DFT results

According to HISS, the O3≡Si• center with its central Si replaced by As near the polar-face 4H-SiC/SiO<sub>2</sub> interface (4.6 Å into a-SiO<sub>2</sub> from interface 1 (a-SiO<sub>2</sub> on Si-face (0001) 4H-SiC)) (remark: one site in one model; shallow levels aren't counted) has an energetically favoured defect charge q throughout the energy gap of 4H-SiC of 0.00 e.